First-principles data

BiNb<sub>3</sub>Ta<sub>2</sub> (Amm2, #38) / r²SCAN / volume 19 Å³ per atom
CuHgBa<sub>2</sub> (R3m, #160) / r²SCAN / volume 41 Å³ per atom